Simulation summary

When lithium at the gallium position (LiGa) (site 2 of 3) in Ca2Zn3Ga4Si in C222, orthorhombic (1/12 substitution) is calculated with r2SCAN+SOC, the DOS within ~0.4 eV of EF is 0.267 states/eV per atom.

When CrTa2NbC4 in R3m is calculated with DFT-LDA, the DOS within ~0.4 eV of EF is 0.453 states/eV per atom, the near-EF spin polarization is 19.32 % and the largest local magnetic moment (spin contribution) is 1.783 μ_B.

When ordered Mg0.5Zn0.5Ni2 in F-43m, cubic is calculated with SG4, the DOS within ~0.4 eV of EF is 0.948 states/eV per atom.

When WAl5 in P6_322, hexagonal is calculated with DFT (r2SCAN), the DOS within ~0.4 eV of EF is 0.181 states/eV per atom.